Simulation summary

crystal; case; theory; remark; binding energy to the surface (negative if bound) [eV]
BCl3 adsorbed on clean Si(100)-(2×2), primitive cell, buckled dimers; non-dissociative adsorption, θ = 0.85 nm⁻²; RPBE-D3//r²SCAN+rVV10; "the same calculation in r2SCAN+rVV10 missed its lab check; at best metastable, as a reacted form is lower in r2SCAN+rVV10"; -0.98